Relaxed structures from a DFT study of the etch step (*Si)2(*SiBr)SiBr + NH3(g) → (*Si)2(*SiBr)Si(NH2) + HBr(g) (NH3 replacing Br) on Si(100)-(2×1), with one Br on each dimer atom

They can include metastable forms, forms that only their symmetry keeps from distorting, and reference structures, such as a clean host or a free molecule. Many lattices were held, and may come from another functional. Learned potentials proposed many of the starting structures, and made any amorphous part.

A slab (7 Br, 18 H, 1 N and 56 Si atoms), relaxed in r2SCAN+rVV10 with the first 32 atoms held:
82
Lattice="10.8715 0 0 0 10.8715 0 0 0 27.5" pbc="T T F"
H 0.806 0.806 6.004
H 6.24 0.804 6
H 1.912 1.912 6.004
H 7.349 1.914 6
H 3.524 3.524 6.004
H 8.958 3.522 6
H 4.63 4.63 6.004
H 10.067 4.632 6
H 0.804 6.24 6
H 6.242 6.242 6.004
H 1.914 7.349 6
H 7.348 7.348 6.004
H 3.522 8.958 6
H 8.959 8.959 6.004
H 4.632 10.067 6
H 10.066 10.066 6.004
Si 0 0 6.927
Si 5.436 0 6.927
Si 2.718 2.718 6.927
Si 8.154 2.718 6.927
Si 0 5.436 6.927
Si 5.436 5.436 6.927
Si 2.718 8.154 6.927
Si 8.154 8.154 6.927
Si 4.077 1.359 8.286
Si 9.513 1.359 8.286
Si 1.359 4.077 8.286
Si 6.795 4.077 8.286
Si 4.077 6.795 8.286
Si 9.513 6.795 8.286
Si 1.359 9.513 8.286
Si 6.795 9.513 8.286
Si 8.132 0.022 9.641
Si 5.461 2.693 9.639
Si 10.849 2.74 9.641
Si 8.175 5.414 9.639
Si 2.696 5.458 9.64
Si 0.02 8.134 9.642
Si 5.414 8.176 9.641
Si 2.739 10.85 9.639
Si 1.36 1.359 10.917
Si 4.08 4.074 10.91
Si 6.795 6.794 10.918
Si 9.51 9.514 10.923
Si 6.797 1.357 11.077
Si 9.507 4.076 11.073
Si 1.357 6.795 11.072
Si 4.077 9.516 11.073
Si 0 0.004 12.241
Si 2.727 2.714 12.23
Si 5.439 5.429 12.231
Si 8.151 8.153 12.243
Si 5.437 0.001 12.475
Si 8.152 2.717 12.476
Si 10.868 5.433 12.463
Si 2.72 8.155 12.463
Si 9.577 1.293 13.73
Si 4.021 1.434 13.723
Si 1.436 4.017 13.695
Si 6.72 4.134 13.722
Si 4.137 6.716 13.698
Si 9.451 6.858 13.718
Si 6.86 9.448 13.73
Si 1.295 9.577 13.714
Si 2.219 0.504 14.916
Si 0.522 2.222 14.904
Si 4.891 3.263 14.925
Si 7.65 5.934 14.917
Si 5.932 7.632 14.907
Si 10.376 8.651 14.93
Si 8.664 10.361 14.934
Si 3.171 4.98 14.955
N 2.64 5.512 16.485
Br 8.134 0.028 17.027
Br 0.084 2.818 17.017
H 2.009 4.949 17.039
Br 8.162 5.417 17.018
Br 0.037 8.12 17.022
Br 5.351 8.08 17.022
Br 2.726 10.853 17.017
Br 5.363 2.781 17.053
H 3.216 6.118 17.051
